First-principles data

Crystal  System  Functional  Remark  Result
oxygen vacancy near the GeO2/Ge(110) interface  0.6 Å from interface 1 in a-GeO2, coordinated by 2 Ge  TASK  one site in one model; one charge is only metastable; the same calculation in HSE06 missed its lab check  transition level above valence band of Ge (+2/+1) -0.77 eV; transition level above valence band of Ge (+2/0) -1.02 eV; transition level above valence band of Ge (+1/0) -1.28 eV
V_O carrying 2 extra H atoms near the Al2O3/Ge(001) heterointerface  in amorphous Al2O3, 0.4 Å from interface 1, where the upper (001) face of Ge meets Al2O3  DFT (r2SCAN)  one site in one model; one charge is only metastable; the passivant doesn't stay bonded at the defect; includes a wider rearrangement of the stack; the same calculation in HSE06 missed its lab check  transition level above valence band of Ge (+1/0) -0.24 eV
near-interfacial V_Ge center in a SiO2-on-Ge(001) stack  0.8 Å into the Ge from interface 1, at a site bonded to 2 Ge + 2 O  TASK  one site in one model; a metastable level in HSE06; the defect moves or rebonds away from this site; a nearby site is lower; a lower state of another sort isn't counted; includes a wider rearrangement of the stack; not converged with the cell's size; the same calculation in HSE06 missed its lab check  transition level above valence band of Ge (-2/-3) 0.26 eV